Compound; Space group; System; Functional; Remark; Result
Cu-Zr compound CuZr₂; C2/m, #12; external pressure of 7.5 GPa; PET-MAD-S 1.6 (machine-learned potential); -; lowest optical-branch frequency at the BZ center (negative for an imaginary mode) 88.04 cm^-1
As1 Ga3 In1 P3; R3m, #160; -; r2SCAN meta-GGA; -; lowest optical-branch frequency at the BZ center (negative for an imaginary mode) 51.82 cm^-1
ZrIrCuIn; F-43m; -; HSE06 hybrid DFT; -; lowest optical-branch frequency at the BZ center (negative for an imaginary mode) 83.03 cm^-1
Mg2GaSi; Amm2; -; HSE06 hybrid DFT; -; lowest optical-branch frequency at the BZ center (negative for an imaginary mode) 130.8 cm^-1
Mn2RuAl3; P4/mmm; -; HSE06 hybrid DFT; doubtful; lowest optical-branch frequency at the BZ center (negative for an imaginary mode) 123.2 cm^-1
LaC₃O₆H₃; R3m, #160; -; r2SCAN meta-GGA; -; "lowest optical-branch frequency at the BZ center (negative for an imaginary mode) 113.0 cm^-1; average electronic part of the relative permittivity 2.908; long-wavelength refractive index n_∞ averaged over polarisation directions 1.705; birefringence n_∥ − n_⊥ relative to the optic axis -0.018"
Cu2 In2 S3 Te1; C2, #5; -; r2SCAN meta-GGA; -; lowest optical-branch frequency at the BZ center (negative for an imaginary mode) 65.25 cm^-1
15R-SiC; -; -; Tersoff (force field); -; lowest optical-branch frequency at the BZ center (negative for an imaginary mode) 177.7 cm^-1